Crystal; Symmetry; Functional; Calculated smallest direct gap [eV]
H8N2S2Sn4; C2/c; GW (G0W0@r²SCAN); 3.059